{"compound": "LuI3", "space_group": "R-3", "method": "DFT (PBE)", "calculated E_gap [eV]": 3.3, "measured": "band gap = 4.2 eV"}
{"compound": "NaLiMgSn", "space_group": "F-43m", "method": "hybrid DFT (HSE06)", "calculated E_gap [eV]": 0.1}